{"compound": "BaSrPtGa", "space_group": "R3m, No. 160", "method": "r²SCAN", "resistivity from phonons at 300 K (along c) [μΩ cm]": 102.9, "electrons' mean free path at 300 K [nm]": 3.151}
{"compound": "SrCdSi", "space_group": "P6_3/mmc, No. 194", "system": "on the lattice of SrAgSi", "method": "r²SCAN", "remark": "doubtful", "resistivity from phonons at 300 K (along c) [μΩ cm]": 279.9, "electrons' mean free path at 300 K [nm]": 4.553}
{"compound": "HfTa2Ti3N6", "space_group": "P-6m2, No. 187", "method": "GGA-PBEsol", "remark": "doubtful", "resistivity from phonons at 300 K (along c) [μΩ cm]": 26.04}
{"compound": "Zr4N2SbS", "space_group": "P-6m2", "method": "r²SCAN", "remark": "doubtful", "resistivity from phonons at 300 K (along c) [μΩ cm]": 48.51}
{"compound": "ordered Ti1.5Hf0.5In", "space_group": "P4/mmm, No. 123", "method": "r²SCAN", "remark": "doubtful", "resistivity from phonons at 300 K (along c) [μΩ cm]": 64.39}
{"compound": "Pt3Rh", "space_group": "P-6m2, No. 187", "method": "GGA-PBEsol", "resistivity from phonons at 300 K (along c) [μΩ cm]": 27.88, "electron-phonon coupling constant λ": 0.562, "electrons' mean free path at 300 K [nm]": 3.283}
{"compound": "Ba2CuZnGa2", "space_group": "P-6m2, No. 187", "method": "GGA-PBEsol", "remark": "doubtful", "resistivity from phonons at 300 K (along c) [μΩ cm]": 126.1}
{"compound": "CdSc4C2S", "space_group": "P-6m2, No. 187", "method": "GGA-PBEsol", "remark": "doubtful", "resistivity from phonons at 300 K (along c) [μΩ cm]": 460.4}
{"compound": "MgAlB4", "space_group": "P6/mmm, No. 191", "system": "2 + 2 superlattice", "method": "GGA-PBEsol", "remark": "doubtful", "resistivity from phonons at 300 K (along c) [μΩ cm]": 6.471}
{"compound": "TaW2NbP4", "space_group": "P-6m2, No. 187", "method": "GGA-PBEsol", "remark": "doubtful", "resistivity from phonons at 300 K (along c) [μΩ cm]": 11.58}
{"compound": "Zr4SnC2Se", "space_group": "P-6m2, No. 187", "method": "r²SCAN", "remark": "doubtful", "resistivity from phonons at 300 K (along c) [μΩ cm]": 104.1}
{"compound": "YScZnAg", "space_group": "P4mm, No. 99", "method": "r²SCAN", "resistivity from phonons at 300 K (along c) [μΩ cm]": 77.76}
{"compound": "AlB2-type zirconium diboride", "space_group": "P6/mmm, No. 191", "method": "GGA-PBEsol", "remark": "doubtful: two programs disagree under PBEsol", "resistivity from phonons at 300 K (along c) [μΩ cm]": 5.624, "experimental value": "resistivity 9.2 μΩ cm (AlB2 type, 293 K)"}
{"compound": "TiWZn4", "space_group": "P4/mmm", "method": "r²SCAN", "resistivity from phonons at 300 K (along c) [μΩ cm]": 36.56, "electron-phonon coupling constant λ": 0.227, "electrons' mean free path at 300 K [nm]": 12.77}
{"compound": "Mg4IrPtSi2", "space_group": "P-6m2, No. 187", "method": "r²SCAN", "remark": "doubtful", "resistivity from phonons at 300 K (along c) [μΩ cm]": 347.7}
{"compound": "Zr4C2SbS", "space_group": "P-6m2, No. 187", "method": "r²SCAN", "remark": "doubtful", "resistivity from phonons at 300 K (along c) [μΩ cm]": 88.83}
{"compound": "Ta3MoAl2C2", "space_group": "P3m1, No. 156", "method": "r²SCAN", "remark": "doubtful", "resistivity from phonons at 300 K (along c) [μΩ cm]": 113.7}
{"compound": "La2ZnO2", "space_group": "I4/mmm, No. 139", "method": "GGA-PBEsol", "resistivity from phonons at 300 K (along c) [μΩ cm]": 204.3, "electron-phonon coupling constant λ": 1.252}
{"compound": "YHfB4", "space_group": "P6/mmm, No. 191", "system": "1 + 1 superlattice", "method": "r²SCAN", "remark": "doubtful: two programs disagree under PBEsol", "resistivity from phonons at 300 K (along c) [μΩ cm]": 10.19}
{"compound": "ordered Hf0.5Zr0.5B2", "space_group": "P6/mmm, No. 191", "method": "r²SCAN", "remark": "doubtful: two programs disagree under PBEsol", "resistivity from phonons at 300 K (along c) [μΩ cm]": 6.301}
{"compound": "V2W3C2N3", "space_group": "P-6m2, No. 187", "method": "r²SCAN", "remark": "doubtful", "resistivity from phonons at 300 K (along c) [μΩ cm]": 166.1}
{"compound": "Y3Ru2Cd", "space_group": "P4/mmm, No. 123", "method": "r²SCAN", "resistivity from phonons at 300 K (along c) [μΩ cm]": 17.22, "electrons' mean free path at 300 K [nm]": 9.285}
{"compound": "BaSrPd2As2", "space_group": "P-3m1, No. 164", "method": "GGA-PBEsol", "remark": "doubtful", "resistivity from phonons at 300 K (along c) [μΩ cm]": 535.3, "electrons' mean free path at 300 K [nm]": 4.038}
{"compound": "Ta4VCN4", "space_group": "P3m1, No. 156", "method": "GGA-PBEsol", "remark": "doubtful", "resistivity from phonons at 300 K (along c) [μΩ cm]": 254.6}
{"compound": "Sr2ZnAl7", "space_group": "P-4m2, No. 115", "method": "r²SCAN", "remark": "doubtful", "resistivity from phonons at 300 K (along c) [μΩ cm]": 88.83}